First-principles data

With DD-r2SCAN, we obtain for P_O in monoclinic InGaZnO₄ in P2/m, #10 (ordered cation arrangement, at the O site with 2 Ga and 2 Zn nearest neighbours, mean distance 2.03 Å, net magnetization 0 μB in charge state +1 and 1 μB in charge state 0, metastable structure in charge state +1) (remark: one charge is never the lowest (negative U); from an extrapolated curve; such values missed their lab check) a relaxation energy in charge state 0, from the equilibrium geometry of charge state +1 of 2.80 eV.